Simulation summary

compound & symmetry & system & functional & result \\
\hline
calcium carbonate & Pnma & +1.6% equibiaxial strain in (001) & PBE & mean electron effective mass 1.46 electron masses \\
TiTa3Co8 & P3m1 & - & LDA & formation energy -0.33 eV per atom \\